| Formula | Space group | Case | Theory | Remark | Result | measured |
|---|---|---|---|---|---|---|
| electron-induced heterolytic dissociation ZrF4(C2H4) → ZrF4⁻ + C2H4⁺ in the gas phase | - | - | PBE0-D3(BJ)//ωB97X-D3(BJ) | not checked against measurements | reaction threshold energy from thermochemistry at 0 K 9.96 eV | - |
| the gas-phase ligand exchange WOCl4 + Zn(C2H5)2 → WO(C2H5)Cl3 + Zn(C2H5)Cl | - | - | r2SCAN-D4//ωB97X-D3(BJ) | not checked against measurements | H(products) − H(reactants) at 298 K -66.3 kJ mol⁻¹ | - |
| α-quartz O2Si | P3_221 | As substitutional on Si paired with a B substitutional on Si, charge -1, spin 1/2, about C1 symmetry, nucleus: O with 1 B at 1.46 Å and 1 Si at 1.60 Å, 3.9 Å from the atom with the most spin | r2SCAN on HSE06 geometries | this charge is never the stable one | ¹⁷O NQCC -5.45 MHz; net unpaired spin inside the atomic Voronoi polyhedron 0.032 electrons | - |
| shorted capacitor of monoclinic (P21/c) HfO2 (001) between Si-ended CoSi2(001) electrodes | - | 8 cation planes thick, clamped to the polar phase's lattice, twofold axis a along the polar phase's long axis, fluorite-type CoSi2 strained to fit the film, abrupt single-domain model | LDA on r2SCAN+rVV10 geometries | not checked against measurements; the electrode is strained by up to 5.6% | magnitude of the film's internal electric field along the surface normal 0.0 MV/cm | - |
| the reaction NiI2* → NiI* + I* on Ni/Si-terminated NiSi(111) | - | - | harmonic transition-state theory on rev-vdW-DF2 | this method missed its lab check on barriers | base-10 logarithm of the forward reaction rate constant in s⁻¹ at 200 °C 11.6; base-10 logarithm of the forward reaction rate constant in s⁻¹ at 300 °C 11.8; base-10 logarithm of the forward reaction rate constant in s⁻¹ at 400 °C 11.8; log10 of the reverse rate constant in s⁻¹ at 300 °C, per site at unit coverages 6.8 | - |
| CH3 loss from Si(CH3)(OC(CH3)(CHC(CH3)(O)))* on Ni(111) to give SiOC(CH3)(CHC(CH3)(O))* and CH3* | - | - | harmonic transition-state theory on r2SCAN+rVV10//rev-vdW-DF2 | the same calculation in rev-vdW-DF2 missed its lab check on barriers | base-10 logarithm of the forward reaction rate constant in s⁻¹ at 200 °C -3.6; base-10 logarithm of the forward reaction rate constant in s⁻¹ at 300 °C -0.6; base-10 logarithm of the forward reaction rate constant in s⁻¹ at 400 °C 1.4; log10 of the reverse rate constant in s⁻¹ at 300 °C, per site at unit coverages 4.9 | - |
| bare Cu(111) vs. AlN(0001) with every outermost Al atom capped, NH2:NH3 = 3:1 | - | initial uptake of HfCl4 after the inhibitor acetic acid (100 Pa; a full layer wherever it stays), under 10 Pa of precursor | transition-state theory on rev-vdW-DF2//r2SCAN+rVV10 (no better than guessing on published processes) | this method missed its lab check on sticking probabilities; first steps on ideal surfaces, not a film's selectivity; this approach missed its lab check on selectivity; uptake on Cu(111) is rough | log10(R_Cu(111)/R_AlN) for uptake at 150 °C 0.6; log10(R_Cu(111)/R_AlN) for uptake at 250 °C 0.4 | - |
| Si(001)-(2×1) with its surface layer replaced by Ge, otherwise H-covered | - | reaction GeH2* → Ge* + H2(g) (elimination from an adsorbed fragment; the group's H leaves with one of its own H atoms) bridging neighbouring atoms of two dimers in one row (Ge and Ge), surface supercell of 2.36 nm² | rev-vdW-DF2//r2SCAN+rVV10 | not checked against measurements; a lower path may exist | activation barrier 1.46 eV; activation energy of the reverse reaction starting from the adsorbed products 1.19 eV | - |
| a-TiO2 slab with 4.1 surface OH per nm² | - | tricarbonyl(trimethylenemethane)ruthenium adsorbed on a full inhibitor layer of pyridine (bound by pyridine + H* → C5H6N*; 1.4 per nm²), less one molecule per cell,, 1.46 nm² supercell, gas pressure 10 Pa | transition-state theory on HSE06-D3(BJ)//r2SCAN+rVV10 | not checked against measurements; one patch of a glass that a learned potential made; with estimated vibrations | log10 θ_mol,eq (fractional, non-reactive) at 250 °C -7.0 | - |
| GaN(10-10) with one OH on each top Ga and one H on each top N, with adsorbed HF | - | associative (non-dissociative) adsorption at 1.01 nm⁻² | ωB97M-V//r2SCAN+rVV10 | not checked against measurements | adsorption energy, defined as E(adsorbate/surface) − E(surface) − E(free adsorbate) -0.73 eV | - |
| the gas-phase dissociative electron attachment e⁻ + RhCl2(OH) → RhCl2⁻ + OH | - | - | B2GP-PLYP-D3(BJ)//ωB97X-D3(BJ) | not checked against measurements; a ground state's spin is unsure | reaction threshold energy from thermochemistry at 0 K -1.06 eV | - |
| a free-standing (101) film of 8 cation layers cut from polar orthorhombic (Pca21) ZrO2 | - | polar axis c, with 3 H2O taken up on each face and 1 × (H⁺ taken off on the positive face and H⁺ added on the negative face) per 37 Å² cell | r2SCAN+rVV10 | not checked against measurements | CN_eff (cation layer 1 from the polarization's positive face) 6.0; CN_eff (cation layer 2 from the polarization's positive face) 7.0; CN_eff (cation layer 3 from the polarization's positive face) 6.8; CN_eff (cation layer 4 from the polarization's positive face) 6.8; CN_eff (cation layer 5 from the polarization's positive face) 6.8; CN_eff (cation layer 6 from the polarization's positive face) 6.8 | - |
| InGaZnO4 in the amorphous state | - | O atom (neighbours Ga at 1.87 Å (which has 4 O), Ga at 1.87 Å (4 O), In at 2.13 Å (4 O); 2.81 Å from the defect) at an O vacancy holding one H (charge +1; as H on metal; the missing O was bonded to 3 In and 1 Ga; nearest metals In at 2.2 Å, Ga at 2.3 Å, In at 2.3 Å, In at 2.7 Å and Ga at 3.6 Å) | r2SCAN | not checked against measurements; a learned potential made the glass; without the cell's charged background, about 0.2 eV higher per unit of positive charge; with the core hole its sign may differ | initial-state chemical shift of the O 1s binding energy from its mean in the defect-free film 0.35 eV; O 1s binding energy shift in the initial-state approximation, relative to the same atom without the defect 0.35 eV | - |
| F on O's site in amorphous In-Zn oxide (In:Zn = 5:1) | - | at an O site originally bonded to Zn at 1.93 Å, In at 2.10 Å, In at 2.14 Å, Fermi level at the conduction band minimum, against ½F2 and ½O2 | HSE06 | a learned potential made the glass; not checked against measurements; one site in one model; the ion has left its site, so it's more like an interstitial near a neutral vacancy; includes a lasting rearrangement of the glass | charged-state formation energy (q = -1) 0.45 eV | - |
| gaseous SnH3(NHtBu)⁺ | - | doublet, cation of: (tert-butylamido)trihydridotin | ωB97X-D3(BJ) | - | distance between the central Sn atom and a coordinating H atom 1.683 Å; r(Sn-N) 2.162 Å; H–Sn–H angle 117 degrees; narrowest H–Sn–N angle 99 degrees; largest hydrogen–tin–nitrogen bond angle 102 degrees | - |
| anatase TiO2 supercell of 12 formula units with 1 Ti replaced by Zn and 1 O vacancy | - | most stable of the configurations tested, unstressed, monoclinic Cm | r2SCAN+rVV10 | not checked against measurements | average bond length d_av of Ti 1.928 Å; ECN of Ti 5.6; average bond length d_av of Zn 1.985 Å; ECN of Zn 4.3 | - |
| Hf | P63/mmc | neutral Hf vacancy | r2SCAN+rVV10 on rescaled r2SCAN geometries | not checked against measurements | ΔE_f 2.66 eV | Hf (α (hcp), P63/mmc): vacancy formation energy 2.45 eV |
| monoclinic P21/c HfO2 co-doped with Al (12.5%) and Ta (12.5%) on the cation sublattice | - | zero external stress, random alloy modelled by one Hf24Al4Ta4O64 SQS | r2SCAN | not checked against measurements | calculated E_g (counting any defect levels) 3.93 eV | - |
| *HCHO → *CH2 + *O over Mo(111) | - | - | r2SCAN+rVV10//rev-vdW-DF2 | not checked against measurements | reaction energy with each species adsorbed separately -1.01 eV | - |
| Nb | Im-3m | cleavage on the (100) plane, cut between atomic planes 1.65 Å apart | r2SCAN | not checked against measurements | work of cleavage into two relaxed (1×1) surfaces 4.92 J m⁻²; unrelaxed cleavage energy (total for both faces) 5.36 J m⁻²; maximum traction under rigid separation 29.4 GPa; separation δ at maximum traction 0.8 Å; rigid separation energy per cut bond 0.61 eV | - |
| sapphire (Al2O3) | - | C substitutional on O paired with a La substitutional on Al, defect charge 0, C1 point symmetry | RPBE at r2SCAN's lattice | - | C–O bond length at the defect 1.712 Å | - |
| free pair of neutral strontium and xenon atoms | - | pair energy minus the sum of the isolated-atom energies, lowest state found | scalar-relativistic r2SCAN | not checked against measurements | energy relative to the separated atoms at R = 1.4 Å 70.82 eV; energy relative to the separated atoms at R = 1.5 Å 52.18 eV; energy relative to the separated atoms at R = 1.6 Å 38.37 eV; energy relative to the separated atoms at R = 1.8 Å 20.55 eV; energy relative to the separated atoms at R = 2 Å 11.10 eV; energy relative to the separated atoms at R = 2.2 Å 6.010 eV | - |
| gaseous Zn(CH2tBu)Cl⁺ | - | doublet, cation of: chloro(neopentyl)zinc | ωB97X-D3(BJ) | - | Hirshfeld partial charge on zinc 0.64 e; Hirshfeld charge on the neopentyl ligand 0.54 e; Hirshfeld partial charge on chlorine -0.19 e; Hirshfeld spin density on Zn 0.18; Hirshfeld spin population on the neopentyl ligand 0.76; Hirshfeld spin density on Cl 0.06 | - |
| gas-phase dissociative electron attachment e⁻ + AlMe2Br → AlMe2⁻ + Br | - | - | B2GP-PLYP-D3(BJ)//ωB97X-D3(BJ) | not checked against measurements | reaction threshold energy from thermochemistry at 0 K 3.74 eV | - |